LiNbO3-type ScFeO3; r2SCAN+U and HSE06; stiffness coefficient c11 338 GPa; stiffness coefficient c12 169 GPa; stiffness coefficient c13 126 GPa; stiffness coefficient c33 268 GPa; stiffness coefficient c44 86.5 GPa; stiffness coefficient c14 11.1 GPa
ordered Ge0.4375Si0.5625 in Pm; r²SCAN; stiffness coefficient c46 0.0 GPa
V2Gd5O12 in C2; r2SCAN+U and HSE06; stiffness coefficient c46 8.1 GPa
BaSe3 in P-421m; r2SCAN+rVV10 and r2SCAN; stiffness coefficient c11 60.4 GPa; stiffness coefficient c12 34.4 GPa; stiffness coefficient c13 20.7 GPa; stiffness coefficient c33 59.1 GPa; stiffness coefficient c44 26.2 GPa; stiffness coefficient c66 36.2 GPa
FeNiO3 in R3; r2SCAN+U and HSE06; stiffness coefficient c15 3.3 GPa
ZrZnSr2S5 in Cmc21; r²SCAN; stiffness coefficient c11 127 GPa; stiffness coefficient c12 29.2 GPa; stiffness coefficient c13 29.8 GPa; stiffness coefficient c22 79.8 GPa; stiffness coefficient c23 40.3 GPa; stiffness coefficient c33 71.5 GPa
ZnAgAsS3 in Cc; r²SCAN; stiffness coefficient c11 95.3 GPa; stiffness coefficient c12 36.5 GPa; stiffness coefficient c13 26.7 GPa; stiffness coefficient c22 92.7 GPa; stiffness coefficient c23 28.8 GPa; stiffness coefficient c33 67.4 GPa
PbTeO3 in P41; r²SCAN; stiffness coefficient c11 53.9 GPa; stiffness coefficient c12 34.8 GPa; stiffness coefficient c13 19.7 GPa; stiffness coefficient c33 67.4 GPa; stiffness coefficient c44 25.6 GPa; stiffness coefficient c66 34.6 GPa
La3Si6N11 in P4bm; r²SCAN; stiffness coefficient c11 316 GPa; stiffness coefficient c12 135 GPa; stiffness coefficient c13 76.1 GPa; stiffness coefficient c33 275 GPa; stiffness coefficient c44 91.6 GPa; stiffness coefficient c66 141 GPa
tetragonal inverse spinel SnMg2O4; r²SCAN; stiffness coefficient c11 259 GPa; stiffness coefficient c12 68.5 GPa; stiffness coefficient c13 113 GPa; stiffness coefficient c33 216 GPa; stiffness coefficient c44 96.9 GPa; stiffness coefficient c66 51.7 GPa
ordered Mg0.5Zn0.5O in P3m1; r²SCAN; stiffness coefficient c11 184 GPa; stiffness coefficient c12 123 GPa; stiffness coefficient c13 78.8 GPa; stiffness coefficient c33 319 GPa; stiffness coefficient c44 31.0 GPa; stiffness coefficient c14 -5.8 GPa
CdCsPO4 in P21; r²SCAN; stiffness coefficient c11 29.6 GPa; stiffness coefficient c12 21.6 GPa; stiffness coefficient c13 26.5 GPa; stiffness coefficient c22 69.3 GPa; stiffness coefficient c23 27.0 GPa; stiffness coefficient c33 62.7 GPa
Mg2AsO4F in Cc; r²SCAN; stiffness coefficient c44 59.0 GPa; stiffness coefficient c55 58.9 GPa; stiffness coefficient c66 43.6 GPa; stiffness coefficient c15 3.8 GPa; stiffness coefficient c25 4.7 GPa; stiffness coefficient c35 15.6 GPa
SnYF7 in P21; r²SCAN; stiffness coefficient c46 5.1 GPa
GaInAg2S4 in I-4; r²SCAN; stiffness coefficient c11 79.5 GPa; stiffness coefficient c12 56.5 GPa; stiffness coefficient c13 56.5 GPa; stiffness coefficient c33 74.3 GPa; stiffness coefficient c44 21.8 GPa; stiffness coefficient c66 27.2 GPa
gillespite II (FeBaSi4O10); r2SCAN+U and HSE06; stiffness coefficient c11 106 GPa; stiffness coefficient c12 22.6 GPa; stiffness coefficient c13 26.3 GPa; stiffness coefficient c22 160 GPa; stiffness coefficient c23 42.5 GPa; stiffness coefficient c33 81.7 GPa